formula, system, method, remark, alloy formation energy referenced to the corresponding SnSSe and SnSTe sheets [meV/atom]
ordered SnSTe0.25Se0.75, 2D form, SevenNet-l3i5 (machine-learned potential), doubtful: the cell and its end members may not have kept one structure, 2.336